We ran r2SCAN+U on VS3O9 in #9 and found that its electron DOS effective mass is 19 m₀, its effective conduction band density of states (300 K) is 2e+21 cm^-3, its energy distance to the next-lowest conduction band with the same spin orientation is 0.00 eV, its effective hole mass is 47 m₀, its mh* (DOS) is 16 m₀ and its effective density of states for holes at T = 300 K is 1.6e+21 cm^-3.
We ran r2SCAN+U on Rb3LiCo2F9 in #2 and found that its energy above the convex hull is 30 meV/atom and its volumetric mass density is 4.47 g/cc.